| Compound | Space group | System | Functional | Remark | Volume change on inserting one Br atom [Å³] |
|---|---|---|---|---|---|
| Sc3ZrN3 | I-43m | interstitial Br | r2SCAN meta-GGA | with one N atom pushed out of its site | 15.6 |
| Ga₂Ti₅N₃ (gallium titanium nitride) | No. 166 | bromine at an interstitial site | r2SCAN meta-GGA | with one Ga atom pushed out of its site | 14.4 |